{"compound": "lead tin sulfide (Pb3SnS4)", "space_group": "Pmma", "method": "PBE0", "remark": "doubtful: it includes the strain energy of another functional's geometry", "E − E(Pmn21 ordering) [meV atom⁻¹]": 4.064}